DFT results

monoclinic Mg₂GaGe [P2₁/m], neutral Ge monovacancy, supercell size: 32 atoms, reference: pure elements; SG4 (remark: doubtful: it includes the strain energy of another functional's geometry); defect formation energy 1.08 eV
hexagonal Ba₄Mg₂RhCu [P-6m2], neutral Rh-on-Mg antisite defect (next to 3 Cu), supercell size: 32 atoms, reference: pure elements; MACE-MPA-0 (machine-learned potential); defect formation energy -0.84 eV
cubic Ir₇In [Fm-3m], neutral In monovacancy, In-rich case, periodic cell with 32 atoms; PBEsol (remark: doubtful); defect formation energy 1.33 eV
triclinic BaCuBiTe₃ [P-1], neutral Cu-on-Bi antisite defect, supercell size: 36 atoms, reference: pure elements; rMS-RPBEl (remark: doubtful: it includes the strain energy of another functional's geometry); defect formation energy 1.17 eV
monoclinic ordered Mg₀.₅Zn₁.₅SnO₄ [C2/m], neutral Sn monovacancy, supercell size: 28 atoms, reference: pure elements; r²SCAN; defect formation energy 10.32 eV
monoclinic LiTl₂SbCl₆ [C2/m], neutral Tl monovacancy, supercell size: 30 atoms, reference: pure elements; MACE-MPA-0 (machine-learned potential); defect formation energy 1.57 eV
cubic RhPdCuIn [F-43m], neutral Rh-on-Cu antisite defect, supercell size: 32 atoms, reference: pure elements; r²SCAN (remark: doubtful); defect formation energy 1.07 eV
Ga5N2As3 [C2], neutral Ga vacancy (site 1 of 3), 30-atom cell, from the pure elements; PET-OMat-S (machine-learned potential); defect formation energy 2.85 eV
Pt6ZnSb [P4/mmm], neutral Pt vacancy (next to 8 Pt and 4 Zn), 32-atom cell, from the pure elements; PBEsol; defect formation energy 1.65 eV
cubic ZrPtNi₄ [F-43m], neutral Ni monovacancy, supercell size: 24 atoms, reference: pure elements; HSE06 (remark: doubtful: it includes the strain energy of another functional's geometry); defect formation energy -0.76 eV
trigonal NbVI₆ [P-31m], neutral vanadium-on-I antisite defect, supercell size: 24 atoms, reference: pure elements; r²SCAN+D3(BJ)-ATM (remark: doubtful: the cell isn't fully relaxed); defect formation energy 3.93 eV
TaZrS4 [P2/m], neutral Ta interstitial, 24-atom cell, from the pure elements; HSE06+D3(BJ) (remark: doubtful: it includes the strain energy of another functional's geometry); defect formation energy -0.42 eV
rhombohedral ScGa₃Al₂N₆ [R3], neutral Ga self-interstitial, supercell size: 48 atoms, reference: pure elements; SCAN+rVV10 (remark: doubtful: it includes the strain energy of another functional's geometry); defect formation energy 7.54 eV
tetragonal Sc₂Pt₃CuSi₄ [P-4m2], neutral Sc-on-Pt antisite defect (5-fold site), supercell size: 40 atoms, reference: pure elements; PBEsol; defect formation energy 2.88 eV
triclinic Ag₃MnP₂O₈ [P-1], neutral O monovacancy (site 4 of 4), supercell size: 42 atoms, reference: pure elements; r²SCAN; defect formation energy 3.94 eV
β-CoSO₄, neutral O monovacancy (1-fold site), supercell size: 48 atoms, reference: pure elements; PBEsol (remark: not the ground state); defect formation energy 2.80 eV